Calculated properties

trigonal Te(0001) slab (space group P3<sub>1</sub>21), 11.9 Å film; HSEsol; ionisation energy 5.74 eV [experiment: Te (P3121): ionisation energy 4.9 eV (photoemission threshold)]
AlNiO<sub>3</sub> (space group R-3); PBEsol; ΔH<sub>f</sub> -1.90 eV atom⁻¹
Si<sub>2</sub>Sn(0 1 0) slab (space group Imm2), 6.1 Å film, hydrogen-capped; BLYP; E<sub>surf</sub> with the bulk solid and H<sub>2</sub> molecules as reference states 0.109 J/m^2
SnSi5 (space group P3m1), (11-20) surface, 4.0 Å film, hydrogen-capped; r²SCAN; ionisation energy 5.22 eV
Mg<sub>2</sub>S<sub>3</sub>SeZn<sub>2</sub>(11-20) slab (space group P3m1), 9.8 Å film; PBE0@PBE; ionisation energy 7.04 eV
ordered Ge<sub>0.4</sub>Si<sub>0.6</sub> (space group C2/m), germanium-site indium (In<sub>Ge</sub>) (next to 3 Ge and 1 Si), 1 in 12; optB88-vdW (remark: doubtful: it includes the strain energy of another functional's geometry); substitution energy 0.94 eV
MoSi<sub>6</sub>W<sub>2</sub> (space group C222); PBEsol; ΔH<sub>f</sub> -0.45 eV atom⁻¹
tetragonal GeS<sub>2</sub>(1 1 0) slab (space group I-42d), 11.8 Å film; HSE06@PBE; theoretical energy gap 3.16 eV [experiment: bulk GeS2 (phase not stated): band gap 3.4 eV]